DFT results

crystal; space group; system; method; remark; result; expt.
RhPtCo3Al10; Pm; +0.75% biaxial strain in the (001) plane; PBEsol; -; "electronic DOS in a window of about ±0.4 eV centered on the Fermi energy 0.427 states/eV per atom; strain energy E_s 1.298 meV per atom; average in-plane normal stress (+ tensile, − compressive) 1.742 GPa"; -
PbSb2Te4; I-4m2; -; PBEsol; -; volume per atom 33.6 Å^3/atom; -
NbMoS3Se; -; sheet, +1.5% uniaxial strain along a shortest lattice vector; PBE; -; "electronic DOS in a window of about ±0.2 eV centered on the Fermi energy 0.454 states/eV per atom; strain energy E_s 2.239 meV per atom; in-plane uniaxial stress (+ tensile, − compressive) 1.473 N/m"; -
SnGe3; #115; +1% (110) biaxial strain; GFN1-xTB (tight binding); -; "strain energy E_s 1.504 meV per atom; average in-plane normal stress (+ tensile, − compressive) 0.903 GPa"; -
FeNi; #166; +0.5% (0001) biaxial strain; PBEsol; -; "lattice constant a 2.481 Å; unit-cell parameter c 12.18 Å; mass density 8.790 g cm⁻³; average nearest-neighbor distance ⟨d_NN⟩ 2.481 Å; minimum first-shell coordination distance d_min of Fe 2.481 Å; longest Fe bond length in the first coordination shell 2.484 Å"; unstrained FeNi (tetrataenite, P4/mmm): density 8.28 g/cm³
SnHfSi2O8; P3m1; -; MACE-MPA-0+D3(BJ) (machine-learned potential); -; volume per atom 22.3 Å^3/atom; -
SiO2; C2/c; -; PBE; -; electron effective mass 0.54 m₀; SiO2 (amorphous): electron mass 0.5 m_e (film, tunnelling effective mass, thermally grown thin oxide, Fowler-Nordheim tunnelling)
WTaS4; P-6m2; -; LDA; -; electronic DOS in a window of about ±0.2 eV centered on the Fermi energy 0.394 states/eV per atom; -
RuCo3Si4; R3; +1% biaxial strain in the (0001) plane; PBEsol; -; perpendicular strain ε_⊥ along the (0001) normal -0.806 %; -
V3Sc3N8; #174; -; PET-OMAD-S (machine-learned potential); -; formation energy -1.14 eV atom⁻¹; -
gallium monosulfide; -; nanosheet; CHGNet 0.3.0 (machine-learned potential); -; average in-plane Young's modulus of the sheet 37.54 N/m; -
Pb2ZnF6; Immm; -; GLLB-SC; doubtful; directionally averaged hole effective mass (harmonic mean) 3.306 m₀; -
ZnMgGe2O4; #8; -; LDA; -; directionally averaged hole effective mass (harmonic mean) 0.833 m₀; -
GaLiSiO4; #12; at p = 12 GPa; PBEsol; -; electron effective mass 0.43 m₀; -
GaCoNa2O4; #12; +0.8% [010] uniaxial strain; PBEsol; -; "lattice constant a 10.59 Å; lattice constant b 2.963 Å; unit-cell parameter c 5.071 Å; mass density 5.044 g cm⁻³; average nearest-neighbor distance ⟨d_NN⟩ 2.045 Å; minimum first-shell coordination distance d_min of Ga 1.997 Å"; -
HfSTe; -; nanosheet; PBEsol; -; WF 4.96 eV; -